Relaxed structures from a DFT study of the reaction N-WCl4* + NH3 + NH3 → N-WCl3(NH2)* + NH3·HCl (co-reactant's ligand exchange; following N-H* + WCl5 → N-WCl4* + HCl; the grafted W is bonded to one N of the surface; one surface proton has also moved) on β-Si3N4(0001) with 6.0 NH2 and 6.0 NH per nm²

They can include metastable forms and reference structures, such as a clean host or a free molecule. Learned potentials proposed many of the starting structures, and made any amorphous part.

A slab (Cl4H50N71Si45W, net moment 1 μB), relaxed in r2SCAN+rVV10 with the first 60 atoms held:
171
Lattice="13.1581 0 0 -6.5791 11.3953 0 0 0 27.5" pbc="T T F"
H 10.907 0.976 6
H 6.859 1.361 6
H 1.971 1.461 6
H 4.328 4.775 6
H 0.28 5.159 6
H 8.55 5.26 6
H -2.251 8.573 6
H 6.859 8.958 6
H 1.971 9.058 6
H 4.546 1.866 6.36
H -0.657 2.727 6.36
H 9.269 3.005 6.359
H -2.033 5.664 6.36
H 5.922 6.525 6.36
H 2.689 6.803 6.359
H 4.546 9.463 6.36
H -0.657 10.323 6.36
H -3.89 10.602 6.359
N 8.772 0 7.197
Si 10.487 0.212 7.197
Si 7.731 1.379 7.197
Si 1.52 2.207 7.197
N -0.203 2.392 7.197
N 4.609 2.426 7.197
N 8.752 2.779 7.197
N 2.193 3.798 7.197
Si 3.908 4.011 7.197
Si 1.152 5.177 7.197
Si 8.099 6.006 7.197
N -1.97 6.225 7.197
N 6.376 6.191 7.197
N 2.173 6.577 7.197
N -4.386 7.597 7.197
Si -2.672 7.809 7.197
Si 7.731 8.975 7.197
Si 1.52 9.804 7.197
N -0.203 9.989 7.197
N 4.609 10.023 7.197
N -4.406 10.375 7.197
N 4.386 0 8.649
N 10.985 1.02 8.649
N 1.97 1.372 8.649
N 6.783 1.406 8.649
Si 5.059 1.591 8.649
Si -1.152 2.42 8.649
Si 9.251 3.586 8.649
N -2.193 3.799 8.649
N 4.406 4.818 8.649
N 0.203 5.205 8.649
N 8.549 5.171 8.649
Si -1.52 5.389 8.649
Si 5.427 6.218 8.649
Si 2.672 7.384 8.649
N 4.386 7.597 8.649
N -2.173 8.617 8.649
N 1.97 8.969 8.649
N 6.782 9.003 8.649
Si 5.059 9.188 8.649
Si -1.152 10.017 8.649
Si -3.908 11.183 8.649
Si 10.492 0.201 10.106
Si 7.739 1.39 10.104
Si 1.504 2.206 10.101
N -0.22 2.396 10.096
N 4.618 2.418 10.095
N 8.764 2.788 10.092
N 2.188 3.8 10.124
Si 3.909 3.998 10.097
Si 1.153 5.182 10.099
Si 8.09 6.007 10.101
N -1.962 6.214 10.09
N 6.361 6.186 10.091
N 2.187 6.585 10.108
N -4.387 7.598 10.12
Si -2.667 7.801 10.101
Si 7.74 8.99 10.102
Si 1.501 9.807 10.105
N -0.219 9.986 10.097
N 4.611 10.004 10.1
N -4.398 10.393 10.093
N 2.193 11.389 10.126
N 4.379 4.824 11.549
N 8.534 5.173 11.548
Si 2.701 7.433 11.518
N -2.169 8.604 11.547
N 4.39 0.006 11.645
N 10.989 0.999 11.558
N 1.962 1.387 11.552
N 6.797 1.424 11.551
Si 5.084 1.589 11.557
Si -1.168 2.404 11.559
Si 9.243 3.598 11.559
N -2.194 3.798 11.646
N 0.21 5.239 11.556
Si -1.525 5.39 11.554
Si 5.429 6.201 11.553
N 1.938 8.961 11.578
N 6.8 9.02 11.552
Si 5.089 9.196 11.567
Si -1.166 10.006 11.562
Si -3.908 11.205 11.555
N 4.398 7.597 11.652
N -0.146 2.427 12.926
N 4.578 2.467 12.934
N 8.743 2.733 12.94
N 6.427 6.213 12.932
N -2.025 6.26 12.931
N -0.163 10.007 12.944
N 4.555 10.052 12.94
N -4.409 10.34 12.933
Si 10.476 0.234 13.038
Si 7.71 1.373 13.033
Si 1.545 2.208 13.021
Si 3.911 4.023 13.016
Si 1.077 5.091 13.03
Si 8.125 6.008 13.015
N 2.184 6.56 13.026
Si -2.687 7.838 13.018
Si 7.736 8.97 13.019
Si 1.526 9.839 13.036
N 8.77 0.012 13.139
N 8.77 7.598 13.144
N 2.199 3.816 13.152
H 4.217 1.838 13.65
H 9.483 2.702 13.641
H -2.456 5.632 13.612
H 3.042 6.286 13.56
H 6.096 6.908 13.603
H -3.66 10.299 13.625
H -0.54 2.986 13.679
H 1.767 7.272 13.652
H 4.369 9.455 13.741
H -0.529 10.636 13.659
N 10.9 1.118 14.446
N 6.719 1.274 14.425
N 2.113 1.414 14.434
N 4.289 5.004 14.367
N 0.11 5.131 14.425
N 8.695 5.194 14.421
N -2.295 8.755 14.411
N 6.772 8.881 14.422
H 5.24 5.285 14.544
H -0.603 5.847 14.468
N 1.931 8.993 14.505
H 1.811 0.466 14.607
H 8.379 4.253 14.604
H 11.881 1.235 14.654
H 6.101 2.036 14.652
H -1.33 8.903 14.669
H 6.126 9.602 14.699
H 7.172 0.89 15.248
H 3.747 4.928 15.216
H 7.162 8.427 15.233
H -2.813 8.492 15.239
H 10.395 0.807 15.271
H 2.096 1.968 15.279
H 0.631 5.114 15.295
H 8.72 5.746 15.266
W 2.094 8.843 16.263
Cl 4.456 8.93 16.487
Cl 2.258 6.476 16.585
Cl 2.058 11.189 16.759
Cl -0.203 8.68 16.873
N 2.267 8.811 18.614
H -0.323 10.515 18.789
H 3.214 9.049 18.885
H 2.073 7.876 18.956
H 1.619 9.466 19.077
H 7.215 0.306 19.341
N 0.25 10.795 19.579
H -0.361 10.921 20.376

A slab (Cl4H50N71Si45W, net moment 1 μB), relaxed in r2SCAN+rVV10 with the first 60 atoms held:
171
Lattice="13.1581 0 0 -6.5791 11.3953 0 0 0 27.5" pbc="T T F"
H 10.907 0.976 6
H 6.859 1.361 6
H 1.971 1.461 6
H 4.328 4.775 6
H 0.28 5.159 6
H 8.55 5.26 6
H -2.251 8.573 6
H 6.859 8.958 6
H 1.971 9.058 6
H 4.546 1.866 6.36
H -0.657 2.727 6.36
H 9.269 3.005 6.359
H -2.033 5.664 6.36
H 5.922 6.525 6.36
H 2.689 6.803 6.359
H 4.546 9.463 6.36
H -0.657 10.323 6.36
H -3.89 10.602 6.359
N 8.772 0 7.197
Si 10.487 0.212 7.197
Si 7.731 1.379 7.197
Si 1.52 2.207 7.197
N -0.203 2.392 7.197
N 4.609 2.426 7.197
N 8.752 2.779 7.197
N 2.193 3.798 7.197
Si 3.908 4.011 7.197
Si 1.152 5.177 7.197
Si 8.099 6.006 7.197
N -1.97 6.225 7.197
N 6.376 6.191 7.197
N 2.173 6.577 7.197
N -4.386 7.597 7.197
Si -2.672 7.809 7.197
Si 7.731 8.975 7.197
Si 1.52 9.804 7.197
N -0.203 9.989 7.197
N 4.609 10.023 7.197
N -4.406 10.375 7.197
N 4.386 0 8.649
N 10.985 1.02 8.649
N 1.97 1.372 8.649
N 6.783 1.406 8.649
Si 5.059 1.591 8.649
Si -1.152 2.42 8.649
Si 9.251 3.586 8.649
N -2.193 3.799 8.649
N 4.406 4.818 8.649
N 0.203 5.205 8.649
N 8.549 5.171 8.649
Si -1.52 5.389 8.649
Si 5.427 6.218 8.649
Si 2.672 7.384 8.649
N 4.386 7.597 8.649
N -2.173 8.617 8.649
N 1.97 8.969 8.649
N 6.782 9.003 8.649
Si 5.059 9.188 8.649
Si -1.152 10.017 8.649
Si -3.908 11.183 8.649
Si 10.492 0.202 10.106
Si 7.739 1.39 10.104
Si 1.504 2.206 10.101
N -0.22 2.396 10.096
N 4.617 2.418 10.094
N 8.764 2.788 10.092
N 2.188 3.8 10.125
Si 3.909 3.998 10.096
Si 1.153 5.182 10.1
Si 8.09 6.007 10.1
N -1.962 6.214 10.09
N 6.362 6.186 10.091
N 2.187 6.585 10.108
N -4.387 7.599 10.12
Si -2.667 7.801 10.101
Si 7.741 8.99 10.101
Si 1.501 9.807 10.105
N -0.219 9.985 10.097
N 4.611 10.005 10.1
N -4.399 10.393 10.094
N 2.193 11.39 10.126
N 6.796 1.424 11.549
N 4.379 4.824 11.548
N 8.534 5.173 11.548
Si 2.702 7.434 11.518
N -2.169 8.603 11.547
N 4.389 0.005 11.645
N 10.988 1 11.559
N 1.961 1.387 11.553
Si 5.083 1.588 11.556
Si -1.168 2.404 11.559
Si 9.243 3.598 11.559
N -2.194 3.799 11.646
N 0.211 5.24 11.558
Si -1.525 5.39 11.555
Si 5.429 6.201 11.552
N 1.938 8.961 11.578
N 6.8 9.019 11.552
Si 5.088 9.197 11.567
Si -1.166 10.005 11.562
Si -3.909 11.204 11.556
N 4.398 7.597 11.651
N -0.147 2.427 12.928
N 4.574 2.465 12.931
N 8.741 2.733 12.939
N 6.428 6.212 12.931
N -2.022 6.261 12.933
N -0.162 10.005 12.945
N 4.555 10.053 12.94
N -4.41 10.339 12.934
Si 10.475 0.235 13.038
Si 7.708 1.374 13.032
Si 1.544 2.208 13.022
Si 3.91 4.021 13.013
Si 1.078 5.093 13.032
Si 8.125 6.007 13.015
N 2.186 6.561 13.026
Si -2.687 7.839 13.018
Si 7.735 8.968 13.018
Si 1.527 9.839 13.036
N 8.768 0.013 13.138
N 8.77 7.597 13.144
N 2.198 3.817 13.153
H 4.213 1.836 13.647
H 9.48 2.703 13.642
H -2.45 5.633 13.615
H 3.044 6.287 13.558
H 6.099 6.91 13.6
H -3.659 10.294 13.624
H -0.544 2.981 13.682
H 1.771 7.274 13.652
H 4.367 9.457 13.74
H -0.528 10.635 13.659
N 10.895 1.117 14.449
N 6.713 1.277 14.419
N 2.113 1.414 14.434
N 4.295 5.001 14.363
N 0.118 5.14 14.432
N 8.694 5.194 14.421
N -2.298 8.759 14.41
N 6.766 8.873 14.419
H 5.249 5.279 14.533
H -0.591 5.859 14.483
N 1.94 8.996 14.503
H 1.816 0.465 14.605
H 6.09 2.036 14.643
H 8.379 4.253 14.607
H 11.875 1.228 14.665
H -1.334 8.907 14.671
H 6.122 9.597 14.695
H 7.153 0.887 15.246
H 3.757 4.921 15.214
H 7.169 8.434 15.233
H -2.818 8.499 15.237
H 10.383 0.807 15.271
H 2.099 1.965 15.281
H 0.643 5.114 15.3
H 8.729 5.747 15.265
W 2.096 8.855 16.263
Cl 4.455 9.033 16.509
Cl 2.323 6.488 16.588
Cl -0.196 8.631 16.85
Cl 1.985 11.191 16.769
H 4.433 6.6 18.294
N 2.258 8.784 18.619
H 5.463 7.617 19.028
H 3.058 8.23 18.958
H 1.408 8.382 18.998
H 2.341 9.728 18.981
N 4.643 7.043 19.183
H 4.897 6.315 19.839

A slab (Cl4H50N71Si45W, net moment 1 μB), relaxed in r2SCAN+rVV10 with the first 60 atoms held:
171
Lattice="13.1581 0 0 -6.5791 11.3953 0 0 0 27.5" pbc="T T F"
H 10.907 0.976 6
H 6.859 1.361 6
H 1.971 1.461 6
H 4.328 4.775 6
H 0.28 5.159 6
H 8.55 5.26 6
H -2.251 8.573 6
H 6.859 8.958 6
H 1.971 9.058 6
H 4.546 1.866 6.36
H -0.657 2.727 6.36
H 9.268 3.005 6.359
H -2.033 5.664 6.36
H 5.922 6.525 6.36
H 2.69 6.803 6.359
H 4.546 9.463 6.36
H -0.657 10.323 6.36
H -3.89 10.602 6.359
N 8.772 0 7.197
Si 10.487 0.212 7.197
Si 7.731 1.378 7.197
Si 1.52 2.207 7.197
N -0.203 2.392 7.197
N 4.609 2.426 7.197
N 8.752 2.779 7.197
N 2.193 3.798 7.197
Si 3.908 4.011 7.197
Si 1.152 5.177 7.197
Si 8.099 6.006 7.197
N -1.97 6.225 7.197
N 6.376 6.19 7.197
N 2.173 6.577 7.197
N -4.386 7.597 7.197
Si -2.672 7.809 7.197
Si 7.731 8.975 7.197
Si 1.52 9.804 7.197
N -0.203 9.989 7.197
N 4.609 10.023 7.197
N -4.406 10.375 7.197
N 4.386 0 8.649
N 10.985 1.02 8.649
N 1.97 1.372 8.649
N 6.782 1.406 8.649
Si 5.059 1.591 8.649
Si -1.152 2.42 8.649
Si 9.251 3.586 8.649
N -2.193 3.798 8.649
N 4.406 4.818 8.649
N 0.203 5.205 8.649
N 8.549 5.171 8.649
Si -1.52 5.39 8.649
Si 5.427 6.218 8.649
Si 2.672 7.384 8.649
N 4.386 7.597 8.649
N -2.173 8.617 8.649
N 1.97 8.969 8.649
N 6.782 9.003 8.649
Si 5.059 9.188 8.649
Si -1.152 10.017 8.649
Si -3.908 11.183 8.649
Si 10.492 0.201 10.106
Si 7.739 1.39 10.104
Si 1.503 2.206 10.101
N -0.22 2.396 10.096
N 4.617 2.418 10.095
N 8.764 2.788 10.093
N 2.188 3.8 10.124
Si 3.909 3.998 10.097
Si 1.153 5.182 10.1
Si 8.09 6.008 10.101
N -1.963 6.214 10.09
N 6.361 6.186 10.091
N 2.187 6.585 10.108
N -4.387 7.599 10.12
Si -2.667 7.801 10.101
Si 7.74 8.99 10.102
Si 1.501 9.807 10.105
N -0.219 9.986 10.098
N 4.61 10.004 10.1
N -4.399 10.393 10.094
N 2.193 11.39 10.126
N 4.379 4.824 11.549
N 8.534 5.173 11.549
Si 2.701 7.433 11.518
N -2.169 8.604 11.547
N 4.39 0.005 11.645
N 10.988 1 11.558
N 1.961 1.387 11.553
N 6.797 1.424 11.55
Si 5.083 1.588 11.557
Si -1.168 2.404 11.559
Si 9.243 3.598 11.559
N -2.194 3.798 11.646
N 0.21 5.239 11.556
Si -1.525 5.39 11.555
Si 5.429 6.201 11.553
N 1.938 8.961 11.579
N 6.8 9.019 11.552
Si 5.089 9.196 11.567
Si -1.166 10.006 11.562
Si -3.908 11.205 11.555
N 4.398 7.597 11.652
N -0.146 2.427 12.927
N 4.577 2.466 12.934
N 8.742 2.733 12.94
N 6.427 6.213 12.932
N -2.024 6.261 12.932
N -0.163 10.005 12.945
N 4.555 10.053 12.94
N -4.41 10.34 12.933
Si 10.476 0.235 13.038
Si 7.709 1.373 13.032
Si 1.545 2.207 13.021
Si 3.911 4.023 13.016
Si 1.078 5.091 13.03
Si 8.124 6.008 13.015
N 2.183 6.561 13.026
Si -2.688 7.838 13.018
Si 7.735 8.969 13.019
Si 1.527 9.839 13.036
N 8.769 0.013 13.139
N 8.77 7.597 13.144
N 2.199 3.816 13.153
H 4.216 1.838 13.65
H 9.482 2.703 13.641
H -2.454 5.633 13.613
H 3.04 6.289 13.561
H 6.096 6.907 13.603
H -3.66 10.297 13.625
H -0.541 2.985 13.679
H 1.763 7.271 13.65
H 4.372 9.457 13.742
H -0.53 10.633 13.66
N 10.9 1.118 14.446
N 6.717 1.275 14.423
N 2.112 1.413 14.434
N 4.29 5.003 14.367
N 0.113 5.133 14.428
N 8.694 5.194 14.421
N -2.297 8.756 14.411
N 6.77 8.88 14.422
H 5.243 5.282 14.543
H -0.599 5.85 14.473
N 1.933 8.995 14.506
H 1.812 0.465 14.606
H 6.097 2.036 14.648
H 8.378 4.253 14.604
H 11.88 1.234 14.655
H -1.333 8.901 14.672
H 6.127 9.604 14.698
H 7.168 0.892 15.247
H 3.751 4.924 15.217
H 7.16 8.428 15.233
H -2.819 8.495 15.237
H 10.394 0.807 15.271
H 2.095 1.966 15.28
H 0.634 5.113 15.297
H 8.72 5.747 15.266
W 2.095 8.846 16.263
Cl 4.456 8.95 16.494
Cl 2.274 6.481 16.587
Cl 2.044 11.193 16.758
Cl -0.203 8.662 16.867
N 2.261 8.821 18.617
H 3.201 9.085 18.891
H -0.43 10.414 18.856
H 2.091 7.882 18.959
H 1.595 9.458 19.077
H 7.157 0.241 19.191
N 0.199 10.775 19.566
H -0.355 11.01 20.38

A slab (Cl3H46N70Si45W, net moment 1 μB), relaxed in r2SCAN+rVV10 with the first 60 atoms held:
165
Lattice="13.1581 0 0 -6.5791 11.3953 0 0 0 27.5" pbc="T T F"
H 10.907 0.976 6
H 6.859 1.361 6
H 1.971 1.461 6
H 4.328 4.775 6
H 0.28 5.159 6
H 8.55 5.26 6
H -2.251 8.573 6
H 6.859 8.958 6
H 1.971 9.058 6
H 4.546 1.866 6.36
H -0.657 2.727 6.36
H 9.269 3.005 6.359
H -2.033 5.664 6.36
H 5.922 6.525 6.36
H 2.689 6.803 6.359
H 4.546 9.463 6.36
H -0.657 10.323 6.36
H -3.89 10.602 6.359
N 8.772 0 7.197
Si 10.487 0.212 7.197
Si 7.731 1.379 7.197
Si 1.52 2.207 7.197
N -0.203 2.392 7.197
N 4.609 2.426 7.197
N 8.752 2.779 7.197
N 2.193 3.798 7.197
Si 3.908 4.011 7.197
Si 1.152 5.177 7.197
Si 8.099 6.006 7.197
N -1.97 6.225 7.197
N 6.376 6.191 7.197
N 2.173 6.577 7.197
N -4.386 7.597 7.197
Si -2.672 7.809 7.197
Si 7.731 8.975 7.197
Si 1.52 9.804 7.197
N -0.203 9.989 7.197
N 4.609 10.023 7.197
N -4.406 10.375 7.197
N 4.386 0 8.649
N 10.985 1.02 8.649
N 1.97 1.372 8.649
N 6.783 1.406 8.649
Si 5.059 1.591 8.649
Si -1.152 2.42 8.649
Si 9.251 3.586 8.649
N -2.193 3.799 8.649
N 4.406 4.818 8.649
N 0.203 5.205 8.649
N 8.549 5.171 8.649
Si -1.52 5.389 8.649
Si 5.427 6.218 8.649
Si 2.672 7.384 8.649
N 4.386 7.597 8.649
N -2.173 8.617 8.649
N 1.97 8.969 8.649
N 6.782 9.003 8.649
Si 5.059 9.188 8.649
Si -1.152 10.017 8.649
Si -3.908 11.183 8.649
Si 10.492 0.201 10.105
Si 7.739 1.39 10.104
Si 1.505 2.205 10.102
N -0.219 2.396 10.095
N 4.617 2.418 10.096
N 8.762 2.79 10.093
N 2.189 3.799 10.125
Si 3.91 3.998 10.098
Si 1.154 5.18 10.098
Si 8.09 6.008 10.102
N -1.962 6.215 10.09
N 6.362 6.187 10.091
N 2.189 6.581 10.104
N -4.386 7.599 10.124
Si -2.667 7.802 10.105
Si 7.741 8.99 10.104
Si 1.5 9.808 10.1
N -0.221 9.987 10.097
N 4.614 10.006 10.098
N -4.397 10.392 10.096
N 2.192 11.391 10.123
Si 2.703 7.432 11.512
N 4.389 0.005 11.65
N 10.989 1.001 11.556
N 1.961 1.384 11.554
N 6.796 1.423 11.55
Si 5.082 1.589 11.559
Si -1.167 2.404 11.557
Si 9.241 3.599 11.56
N 10.963 3.797 11.644
N 4.382 4.824 11.551
N 0.208 5.237 11.552
N 8.536 5.177 11.552
Si -1.526 5.388 11.552
Si 5.431 6.203 11.554
N -2.168 8.603 11.557
N 1.939 8.959 11.562
N 6.803 9.02 11.558
Si 5.091 9.198 11.565
Si -1.165 10.007 11.564
Si -3.909 11.202 11.56
N 4.399 7.599 11.651
N -0.147 2.426 12.926
N 4.582 2.468 12.939
N 8.742 2.733 12.94
N 6.429 6.217 12.933
N -2.03 6.253 12.93
N -0.158 10.005 12.943
N 4.562 10.057 12.936
N -4.411 10.337 12.942
Si 10.476 0.236 13.034
Si 7.712 1.371 13.03
Si 1.544 2.206 13.022
Si 3.912 4.024 13.018
Si 1.08 5.088 13.023
Si 8.127 6.011 13.021
N 2.184 6.552 13.013
Si -2.68 7.835 13.03
Si 7.727 8.969 13.033
Si 1.533 9.833 13.02
N 8.77 0.011 13.129
N 2.2 3.813 13.15
N -4.384 7.604 13.168
H 3.043 6.281 13.547
H 9.484 2.699 13.639
H -2.468 5.624 13.606
H 6.097 6.91 13.605
H 1.78 7.276 13.637
H -3.669 10.316 13.641
H 4.219 1.839 13.654
H -0.54 2.987 13.678
H 4.299 9.445 13.702
H -0.514 10.645 13.653
N 10.894 1.121 14.444
N 6.726 1.269 14.428
N 2.11 1.414 14.438
N 4.28 5.01 14.371
N 0.11 5.126 14.417
N 8.695 5.19 14.424
H -0.615 5.83 14.444
N -2.248 8.716 14.444
N 6.742 8.872 14.43
N 2.03 8.959 14.418
H 1.79 0.474 14.619
H 8.38 4.246 14.592
H 5.231 5.289 14.554
H 11.873 1.241 14.655
H 6.112 2.035 14.657
H -1.276 8.86 14.684
H 6.08 9.585 14.69
H 3.74 4.918 15.22
H 10.388 0.814 15.27
H 7.195 0.903 15.25
H 2.094 1.974 15.279
H 0.626 5.119 15.289
H 8.69 5.734 15.275
H 7.141 8.447 15.253
H -2.777 8.467 15.268
W 2.133 8.858 16.182
Cl 2.17 6.522 16.628
Cl 4.41 8.89 16.814
Cl 2.068 11.143 16.795
N 0.351 8.794 16.989
H -0.096 7.935 17.279
H -0.134 9.614 17.324

A slab (Cl3H46N70Si45W, net moment 1 μB), relaxed in r2SCAN+rVV10 with the first 60 atoms held:
165
Lattice="13.1581 0 0 -6.5791 11.3953 0 0 0 27.5" pbc="T T F"
H 10.907 0.976 6
H 6.859 1.361 6
H 1.971 1.461 6
H 4.328 4.775 6
H 0.28 5.159 6
H 8.55 5.26 6
H -2.251 8.573 6
H 6.859 8.958 6
H 1.971 9.058 6
H 4.546 1.866 6.36
H -0.657 2.727 6.36
H 9.269 3.005 6.359
H -2.033 5.664 6.36
H 5.922 6.525 6.36
H 2.689 6.803 6.359
H 4.546 9.463 6.36
H -0.657 10.323 6.36
H -3.89 10.602 6.359
N 8.772 0 7.197
Si 10.487 0.212 7.197
Si 7.731 1.379 7.197
Si 1.52 2.207 7.197
N -0.203 2.392 7.197
N 4.609 2.426 7.197
N 8.752 2.779 7.197
N 2.193 3.798 7.197
Si 3.908 4.011 7.197
Si 1.152 5.177 7.197
Si 8.099 6.006 7.197
N -1.97 6.225 7.197
N 6.376 6.191 7.197
N 2.173 6.577 7.197
N -4.386 7.597 7.197
Si -2.672 7.809 7.197
Si 7.731 8.975 7.197
Si 1.52 9.804 7.197
N -0.203 9.989 7.197
N 4.609 10.023 7.197
N -4.406 10.375 7.197
N 4.386 0 8.649
N 10.985 1.02 8.649
N 1.97 1.372 8.649
N 6.783 1.406 8.649
Si 5.059 1.591 8.649
Si -1.152 2.42 8.649
Si 9.251 3.586 8.649
N -2.193 3.799 8.649
N 4.406 4.818 8.649
N 0.203 5.205 8.649
N 8.549 5.171 8.649
Si -1.52 5.389 8.649
Si 5.427 6.218 8.649
Si 2.672 7.384 8.649
N 4.386 7.597 8.649
N -2.173 8.617 8.649
N 1.97 8.969 8.649
N 6.782 9.003 8.649
Si 5.059 9.188 8.649
Si -1.152 10.017 8.649
Si -3.908 11.183 8.649
Si 10.493 0.2 10.105
Si 7.739 1.391 10.105
Si 1.504 2.205 10.101
N -0.22 2.396 10.096
N 4.62 2.419 10.097
N 8.763 2.791 10.094
N 2.19 3.798 10.125
Si 3.911 3.998 10.099
Si 1.154 5.179 10.097
Si 8.09 6.007 10.103
N -1.962 6.214 10.091
N 6.362 6.186 10.092
N 2.189 6.58 10.102
N -4.386 7.599 10.124
Si -2.667 7.802 10.104
Si 7.741 8.99 10.104
Si 1.5 9.809 10.097
N -0.22 9.988 10.095
N 4.615 10.006 10.099
N -4.397 10.393 10.094
N 2.193 11.391 10.124
Si 2.703 7.43 11.509
N 4.388 0.008 11.644
N 10.991 0.997 11.558
N 1.957 1.383 11.554
N 6.8 1.424 11.555
Si 5.087 1.59 11.56
Si -1.168 2.405 11.559
Si 9.24 3.6 11.561
N 10.963 3.797 11.646
N 4.382 4.822 11.555
N 0.21 5.234 11.553
N 8.533 5.177 11.554
Si -1.524 5.388 11.554
Si 5.431 6.201 11.556
N 4.4 7.597 11.648
N -2.169 8.602 11.555
N 1.94 8.959 11.557
N 6.803 9.022 11.559
Si 5.091 9.195 11.564
Si -1.169 10.009 11.558
Si -3.908 11.204 11.556
N -0.151 2.426 12.931
N 4.586 2.467 12.942
N 8.741 2.733 12.94
N 6.425 6.215 12.939
N -2.02 6.256 12.933
N -0.161 10.018 12.932
N 4.552 10.046 12.939
N -4.403 10.337 12.937
Si 10.474 0.23 13.033
Si 7.716 1.369 13.039
Si 1.541 2.203 13.022
Si 3.909 4.019 13.019
Si 1.087 5.094 13.022
Si 8.125 6.011 13.024
N 2.19 6.55 13.005
Si -2.677 7.835 13.032
Si 7.736 8.97 13.03
Si 1.527 9.832 13.012
N 8.771 0.006 13.139
N 2.197 3.808 13.149
N -4.383 7.601 13.164
H 3.048 6.278 13.539
H 9.472 2.715 13.65
H -2.437 5.628 13.621
H 6.091 6.908 13.611
H 1.794 7.291 13.631
H -3.655 10.304 13.63
H 4.224 1.837 13.655
H -0.536 3.006 13.673
H 4.302 9.427 13.705
H -0.531 10.628 13.659
N 10.895 1.109 14.449
N 6.754 1.285 14.446
N 2.109 1.408 14.434
N 4.256 5.004 14.381
N 0.136 5.134 14.43
N 8.692 5.19 14.427
N -2.256 8.727 14.435
N 1.916 8.894 14.399
N 6.762 8.894 14.431
H -0.559 5.864 14.502
H 1.813 0.458 14.604
H 11.876 1.256 14.639
H 8.361 4.254 14.609
H 5.196 5.314 14.572
H 6.116 2.017 14.707
H -1.293 8.913 14.678
H 6.08 9.594 14.671
H 7.069 0.737 15.235
H 3.731 4.866 15.233
H 10.422 0.735 15.266
H 2.097 1.957 15.282
H 0.65 5.071 15.3
H 8.712 5.741 15.273
H 7.131 8.445 15.255
H -2.778 8.496 15.269
W 2.11 8.881 16.159
Cl 4.279 7.948 16.368
Cl 0.086 9.957 16.773
N 2.951 10.513 16.845
Cl 1.268 6.884 17.086
H 3.921 10.534 17.129
H 2.413 11.264 17.258
